Calculated properties

F5MnSr in C2/c
functional: PBEsol+DMFT
remark: not the ground state
largest lasting moment of a d shell in the paramagnet: 3.921 μB
largest instantaneous moment of a d shell: 3.968 μB

Na5Co2S4Br in I4mm, neutral Co interstitial, 36-atom cell
functional: PBEsol
remark: doubtful
net spin moment of the cell: 1 μB
largest spin moment on one atom: 1.791 μB

SrPdSb in I41md, (100) surface, 11.2 Å film
functional: TASK
density of states within about 0.2 eV of the Fermi level: 0.416 states/eV per atom

Ti6CN5 in P-3m1
functional: r2SCAN
density of states within about 0.4 eV of the Fermi level: 0.373 states/eV per atom

PtRu2Sc3 in P4/mmm
functional: r2SCAN+SOC
remark: doubtful: it includes the strain energy of another functional's geometry
energy of formation: -0.90 eV/atom

ordered In0.25Al0.75P in P-4m2
functional: PBE0
calculated widest gap near the Fermi level: 2.925 eV
calculated gap between filled and empty levels: 2.925 eV

ordered Cd0.625Zn0.375S in P3m1, neutral V_Zn (site 2 of 3), 48-atom cell
functional: SOGGA
calculated widest gap near the Fermi level: 1.049 eV
calculated gap between filled and empty levels: 0.000 eV

CuGa2LaMg in I-4m2
functional: HSE06
density of states within about 0.4 eV of the Fermi level: 0.393 states/eV per atom